First-principles data

Q: What does DFT (PBEsol) give for a Bi substitutional on Hf in tetragonal hafnia (1 of 16 replaced) (remark: doubtful: two programs disagree under PBEsol)?
A: The energy of substitution is 8.19 eV.

Q: What does vdW-DF-cx give for a Co substitutional on Ni in CdI2-type nickel dioxide (1 of 9 replaced) (remark: doubtful: it includes the strain energy of another functional's geometry)?
A: The energy of substitution is -0.48 eV.

Task: estimate the HSE06+D3(BJ) result for a Mn substitutional on W in 2H-tungsten disulfide (1 of 8 replaced) (remark: doubtful: it includes the strain energy of another functional's geometry).
Answer: energy of substitution 2.99 eV

Q: What does hybrid DFT (HSE06) give for an Au substitutional on In in rock salt indium monotelluride (1 of 16 replaced)?
A: The energy of substitution is 0.47 eV.

Q: What does WC give for a Sn substitutional on Al in hexagonal Ti2Cu3Al (P6_3/mmc, hexagonal) (1 of 6 replaced) (remark: doubtful: it includes the strain energy of another functional's geometry)?
A: The energy of substitution is 0.52 eV.

Task: estimate the hybrid DFT (HSE06) result for a Zn substitutional on Pt in tetragonal La4Pt (I4/m, tetragonal) (1 of 5 replaced).
Answer: energy of substitution 1.70 eV

Task: estimate the r²SCAN+rVV10 result for a Hf substitutional on Ti (site 1 of 3) in rhombohedral Ti4Ni3 (R-3, rhombohedral) (1 of 16 replaced).
Answer: energy of substitution 0.69 eV

Task: estimate the DFT (PBEsol) result for a Hf substitutional on Ti in monoclinic ZrTiSi2O8 (Cm, monoclinic) (1 of 4 replaced).
Answer: energy of substitution -1.27 eV

Task: estimate the DFT (r2SCAN) result for Ga substituting for Si in chalcopyrite ZnSiAs2 (I-42d) (1 in 8).
Answer: energy of substitution 0.14 eV

Q: What does DFT (PBEsol) give for a Zr substitutional on Ti in orthorhombic TiRh5 (Cmmm, orthorhombic) (1 of 6 replaced)?
A: The energy of substitution is 0.06 eV.

Q: What does PET-OMat-S (machine-learned potential) give for an As substitutional on N (site 1 of 3) in monoclinic In2Al2N3P (Pm, monoclinic) (1 of 12 replaced)?
A: The energy of substitution is 0.16 eV.

Task: estimate the DFT (PBEsol) result for Na substituting for Co in Co2FeSi (Fm-3m) (1 in 16).
Answer: energy of substitution 3.43 eV

Task: estimate the DFT (r2SCAN) result for Hg substituting for In in Pt7In (Fm-3m) (1 in 4) (remark: doubtful).
Answer: energy of substitution 1.57 eV

Task: estimate the r²SCAN+SOC result for a Cd substitutional on Pd (13-fold site) in monoclinic Pd6Al5 (C2/m, monoclinic) (1 of 18 replaced) (remark: doubtful: it includes the strain energy of another functional's geometry).
Answer: energy of substitution 0.93 eV

Q: What does mBEEF give for a Ba substitutional on Sr (site 3 of 3) in delta-strontium metasilicate (1 of 6 replaced) (remark: doubtful: it includes the strain energy of another functional's geometry)?
A: The energy of substitution is -0.08 eV.

Q: What does hybrid DFT (HSE06) give for a S substitutional on O in α-lead dioxide (1 of 16 replaced) (remark: doubtful: it includes the strain energy of another functional's geometry)?
A: The energy of substitution is 2.51 eV.

Q: What does optB88-vdW give for a W substitutional on Al in Cr3Si-type Mo3Al (1 of 8 replaced) (remark: doubtful: it includes the strain energy of another functional's geometry)?
A: The energy of substitution is 1.62 eV.

Task: estimate the r²SCAN+D3(BJ)-ATM result for a Pd substitutional on Al in chalcopyrite silver aluminium sulfide (1 of 8 replaced).
Answer: energy of substitution 4.30 eV

Task: estimate the rev-vdW-DF2 result for a Sb substitutional on Hf in 1T-hafnium ditelluride (P-3m1, trigonal) (1 of 9 replaced) (remark: doubtful).
Answer: energy of substitution 2.58 eV

Q: What does SevenNet-0 (machine-learned potential) give for an Al substitutional on Si (9-fold site) in orthorhombic Y3Pt2Si3 (Cmcm, orthorhombic) (1 of 18 replaced)?
A: The energy of substitution is 0.72 eV.

Task: estimate the N12 result for a Ru substitutional on Cu (site 2 of 2) in tetragonal Cu3AsSe4 (I-42m, tetragonal) (1 of 12 replaced).
Answer: energy of substitution 0.91 eV

Q: What does DFT (PBEsol) give for an Al substitutional on Ge (next to 1 Ge, 1 Si and 2 Sn) in monoclinic Sn3Ge3Si4 (Cm, monoclinic) (1 of 9 replaced)?
A: The energy of substitution is 0.41 eV.

Task: estimate the r²SCAN+SOC result for a C substitutional on Ge (site 2 of 3) in rhombohedral Sn3Si4Ge7 (R3, rhombohedral) (1 of 14 replaced).
Answer: energy of substitution 2.07 eV

Task: estimate the DFT (r2SCAN) result for an Ag substitutional on Na in hexagonal Na2LiAu3 (P6_3/mmc, hexagonal) (1 of 12 replaced).
Answer: energy of substitution 0.65 eV

Task: estimate the PET-MAD-S 1.6 (machine-learned potential) result for a Ge substitutional on Sb (site 1 of 8) in monoclinic In3Ga4AlSb8 (Pm, monoclinic) (1 of 16 replaced).
Answer: energy of substitution 0.56 eV

Q: What does optB88-vdW give for a Ge substitutional on Ga (12-fold site) in tetragonal ZrIrGa5 (P4/mmm, tetragonal) (1 of 20 replaced) (remark: doubtful: it includes the strain energy of another functional's geometry)?
A: The energy of substitution is 0.62 eV.

Q: What does hybrid DFT (HSE06) give for a La substitutional on Mo in tetragonal vanadyl molybdate (VMoO5) (P4/n, tetragonal) (1 of 4 replaced) (remark: doubtful)?
A: The energy of substitution is -0.53 eV.

Q: What does hybrid DFT (HSE06) give for a Sb substitutional on Cr in cubic WCr4Ga (F-43m, cubic) (1 of 16 replaced)?
A: The energy of substitution is 0.88 eV.

Q: What does SevenNet-0 (machine-learned potential) give for a Zn substitutional on Ir in tetragonal IrCo3Ag3Cu (P-4m2, tetragonal) (1 of 4 replaced)?
A: The energy of substitution is -1.63 eV.

Q: What does vdW-DF2 give for a Lu substitutional on Ba in NiAs-type barium oxide (P6_3/mmc, hexagonal) (1 of 18 replaced) (remark: doubtful)?
A: The energy of substitution is 0.33 eV.

Task: estimate the DFT (PBEsol) result for Al substituting for Zn (site 2 of 3) in Mg2Zn5Te7 (Imm2) (1 in 10) (remark: doubtful).
Answer: energy of substitution 1.16 eV

Task: estimate the rev-vdW-DF2 result for a Br substitutional on Te (next to 3 Mo) in hexagonal WMoTe4 (P-6m2, hexagonal) (1 of 16 replaced).
Answer: energy of substitution 0.15 eV